ilmenite sodium antimonate(11-20) slab, 8.0 Å film by LDA -> ionization potential 7.16 eV
Sn2CuAu(010) slab [Imm2], 5.2 Å film by PET-MAD-S 1.6 (machine-learned potential) -> surface energy 0.98 J/m²
wurtzite zinc telluride [P63mc] by PBEsol -> formation energy -0.39 eV per atom [measured: ZnTe (cubic, F-43m): formation enthalpy -120 kJ/mol]
TiSiN2O [Cc] by LDA -> calculated band gap 2.34 eV